Simulation summary

compound	system	method	remark	result
V_O defect in the interface region of a-La2O3 on a-HfO2	5.7 Å from interface 1 in a-La2O3, coordinated by 4 La	HISS	one site in one model; a metastable level in HSE06; the glass itself may hold the carrier; not converged with the cell's size; the same calculation in HSE06 missed its lab check	ε(0/-1) − E_VBM, a-La2O3 4.56 eV
the reaction Al(CH3CH(CH2)CH3)2(EtCp)* → Al(CH3CH(CH2)CH3)2* + (EtCp)* on Al-terminated Ni2Al3(10-11)	-	rev-vdW-DF2	this method puts whole depositions too far uphill; an adsorbate's ring lies on the surface, and has nearly left its metal	energy change of the surface reaction, each species adsorbed on its own -0.69 eV